At the HSE level, InN$_{3}$Sc$_{2}$ (Immm) shows a volume of 12 Å³/atom.
According to r²SCAN, Pt$_{5}$V (Cmmm) has a volume of 15 Å³/atom.